{"formula": "La3YS6", "sg": "P3m1", "xc": "DFT-HSE06", "crystallographic density Dx [g/cc]": 4.483, "mean nearest-neighbour (NN) spacing [Å]": 2.830, "unit cell dimension a [Å]": 4.575, "unit cell dimension c [Å]": 14.27, "average distance from the S site to the atoms in its nearest-neighbour shell [Å]": 3.061}
{"formula": "TiWSe2Te2", "sg": "P-6m2", "xc": "DFT-HSE06", "remark": "doubtful: it includes the strain energy of another functional's geometry", "ΔEf [eV atom⁻¹]": -0.6}
{"formula": "VSCl", "sg": "C2/m", "xc": "PBEsol+DMFT", "maximum dynamically screened moment of a d shell in the paramagnetic state [Bohr magnetons]": 0.975, "maximum instantaneous local moment of a d shell [Bohr magnetons]": 2.000, "quasiparticle mass enhancement": 2.346}
{"formula": "r-boron nitride", "sg": "R3m", "case": "+1% uniaxial strain parallel to [11-20]", "xc": "HSE06+BSE", "binding energy of the lowest Q = 0 exciton [eV]": 0.826, "EX (lowest bright state) [eV]": 5.139, "refractive index at 589 nm including excitonic effects": 2.214, "measured": "unstrained BN (cubic, F-43m): refractive index = 2.12; unstrained BN (hBN, P63/mmc): exciton binding energy = 149 meV (single crystal, optical absorption and cathodoluminescence)"}